crystal; system; theory; remark; result
Si(100)(2×1)-F, one F atop each dimer atom; etch step (*Si)2(*SiF)Si• + HBr(g) → (*Si)2(*SiF)SiBr + H(g) (the dangling bond taking Br from HBr), 1.18 nm² cell; rev-vdW-DF2//r²SCAN+rVV10; "r2SCAN+rVV10 missed its lab check on barriers; semilocal DFT tends to lower or remove radicals' barriers"; "Ea from the adsorbed state 0.68 eV; transition-state energy relative to the separated reactants 0.41 eV; Ea,rev (from the adsorbed products) 0.00 eV; max_(i<j) (Ej − Ei) along the reaction path, including desorption 0.73 eV"
clean Al(111) surface after uptake of 4.8 H atoms/nm²; 0.83 nm² cell; r²SCAN+rVV10; "a rebuilt layer, which a real surface needn't reach; from a provisional projection"; "average ICOHP of the intact Al–Al back bonds before surface modification, for a lifted surface Al that binds 3 added H -2.22 eV; post-modification mean ICOHP of intact back-bonds to Al, for lifted surface Al bonded to 3 added H -3.29 eV"
V_O in a-Ga2O3; -; HSE06 (relaxed in HSE06); "a learned potential made the glass; not checked against measurements; in r2SCAN it would probably ionise first at most sites; a larger cell would probably lower r2SCAN's barrier at most sites"; standard deviation over sites of the lowest single-hop vacancy migration barrier, charge 0 0.63 eV
Zn/Si co-substituted wurtzite GaN with cation-site fractions of 8.33% Zn and 8.33% Si; (0001) film at +2% biaxial strain, one quasi-random Ga40Zn4Si4N48 cell; r²SCAN+rVV10; not checked against measurements; "κ⊥ (static, perpendicular to c, fixed strain) 10.53; static dielectric constant parallel to c at constant strain, ε∥^S 11.13"
the gas-phase dissociative electron attachment e⁻ + c-C5HF7 → C5F7 (SMILES FC1=[C]C(F)(F)C(F)(F)C1(F)F) + H⁻; parent molecule: 1,3,3,4,4,5,5-heptafluorocyclopentene; PBE0-D3(BJ)//ωB97X-D3(BJ); not checked against measurements; 0 K thermochemical limit for the reaction 4.36 eV
an adlayer of MeCp on Pt(111); 1.29 nm² cell; optB88-vdW//rev-vdW-DF2; "not checked against measurements; a forced packing, past saturation"; adsorbate formation energy averaged over the layer, 3.9 nm⁻², with chemical potentials set by CH4(g) and H2(g) 5.68 eV
dissociation of adsorbed CH3NC(CH2)NCH2 into adsorbed CH3NC(CH2)N and CH2 on the Si-terminated NiSi2(111) surface; -; rev-vdW-DF2; -; "C–N distance in the transition state, breaking bond 2.00 angstrom; modulus of the imaginary harmonic frequency of the transition structure on a rigid slab 358 cm-1; net QTAIM charge on the adsorbate in the transition state -2.32 e; ZPVE correction to the forward barrier height -0.07 eV"
AlCl3/α-Al2O3(0001) (clean surface); coverage 0.73 per nm², intact; rev-vdW-DF2//r²SCAN+rVV10; not checked against measurements; adsorption energy relative to ½ Al2Cl6 -4.66 eV